Calculated properties

## Rb2YbI4 (I4/mmm)
HSE06 hybrid DFT results
theoretical E_g: 3.12 eV

## ZnAl2Te3Se (P1)
HSE06 hybrid DFT results
theoretical E_g: 2.45 eV

## RbSbH2Cl8 (P-1)
r2SCAN+rVV10 results
theoretical E_g: 2.48 eV

## Gd3CoAl3Ge2 (P-62m)
r2SCAN meta-GGA results
theoretical E_g: 0.00 eV